Computed values

Calculations on an yttrium substitutional on hafnium (Y_Hf) in HfZrTiTe6 (P3m1) (1 in every 4 substituted) with r²SCAN+D3(BJ) yield a density of states within about 0.4 eV of the Fermi level of 0.308 states/eV per atom.

With EAM (force field), we obtain for Mo6Ag (Fmmm) a shear modulus (Hill average) of 95.44 GPa, a Young's modulus (Hill average) of 249.2 GPa, a Poisson's ratio (Hill average) of 0.305, a longitudinal speed of sound in a polycrystal of 5.793 km/s, a transverse speed of sound in a polycrystal of 3.067 km/s and an elastic Debye temperature of 405.2 K.

Calculations on Zn substituting for Al in Ca2Al2Se5 (P-3m1) (1 in 8) with HSE06+D3(BJ) (remark: doubtful: it includes the strain energy of another functional's geometry) yield a substitution energy of 1.58 eV.

Calculations on a (100) film of AgCu7 (about 7 Å thick, with Rh for the outermost Ag) with N12-SX yield a work function of 4.36 eV.

Calculations on the (11-20) surface of In3AlAs4 (P3m1) (8.4 Å film) with HSE06 hybrid DFT yield a computed smallest direct gap of 1.911 eV.

Calculations on a neutral C interstitial in Ti3B2 (P4/mbm) (30-atom cell, B-rich) with GGA-PBEsol yield a formation energy of -0.15 eV.

With PET-MAD-S 1.6 (machine-learned potential), we obtain for neutral gallium on the palladium site (Ga_Pd) in Ca2Pd3Ga (R-3m) (24-atom cell, μ_i = μ_i(pure element)) a formation energy of 0.63 eV.

With r2SCAN meta-GGA, we obtain for a (100)-oriented surface of LaZrCu (Cmcm) (10.1 Å thick film) a mean distance to the nearest neighbour of 2.787 Å, a distance between the film's outermost nuclei of 9.306 Å and a shortest distance between two atoms of 2.515 Å.